{"compound": "amorphous InGaZnO4 (cooled at 270 K/ps)", "system": "Ga atom (bonded to 4 O; 3.62 Å from the defect) at an O vacancy holding two H (charge 0; as two H on metals; the missing O was bonded to 2 In and 1 Ga; nearest metals Ga at 1.8 Å, In at 2.3 Å, Zn at 2.8 Å, In at 2.9 Å and Zn at 3.5 Å)", "method": "r²SCAN", "remark": "such values missed their lab check; a learned potential made the glass; includes a lasting rearrangement of the glass; the sign means little, as η is near 1", "⁷¹Ga quadrupole coupling C_Q (eQV_zz/h) [MHz]": 8.5, "EFG asymmetry parameter η": 0.91}